Calculated properties

At the DD-PBE0 on HSE06 geometries level, S on O's site in rutile SnO2 (space group P42/mnm) (charge +1, spin 1/2, about C2v symmetry, nucleus: Sn with 6 O at 2.04 to 2.08 Å, 4.85 Å from the atom with the most spin, mean of 4 alike) (remark: this charge is never the stable one; the isotropic part lacks core polarization) shows a Fermi contact term of the ¹¹⁹Sn hyperfine interaction of 11.8 MHz and a ¹¹⁹Sn dipolar hyperfine coupling T (A∥ = a_iso + 2T) of -1.39 MHz.

According to DD-RSH-CAM, Be_Ga in ordered Ga0.25Al0.75P (space group P-43m, No. 215) (ordered phase of the alloy) (remark: this method missed its lab check) has a highest stable charge state of 0.00 e and a lowest stable charge state q of -1 e.

According to r2SCAN, interstitial H near the HfO2/In-terminated InP(001) interface (6.2 Å into the InP from interface 2, the lower cation-terminated (001) face of InP against HfO2, bonded to 1 P at charge +1, bonded to 1 In at charge -1) (remark: one site in one model; one charge is only metastable; its depth differs with its charge; the same calculation in HSE06 missed its lab check) has a trap energy ET − EV for the +1/0 transition, with respect to the InP valence band of 1.37 eV and a trap energy ET − EV for the +1/-1 transition, with respect to the InP valence band of 1.02 eV.

At the r2SCAN on HSE06 geometries level, W_i in GaN (charge +1, spin 1/2, about Cs symmetry, nucleus: N with 3 Ga at 1.96 to 2.00 Å and 1 W at 2.15 Å, 2.15 Å from the atom with the most spin, mean of 2 alike) shows an e²Qq/h (¹⁴N) of -0.87 MHz and an atomic spin population (Voronoi partitioning) of 0.069 electrons.